Simulation summary

According to r2SCAN meta-GGA, MgLu2GeO6 (space group R-3, #148) has an enthalpy of formation of -3.0 eV per atom.

According to SCAN, Pt4S3Se2Te3 (space group P3m1, #156) (remark: doubtful: it includes the strain energy of another functional's geometry) has an enthalpy of formation of 0.0 eV per atom.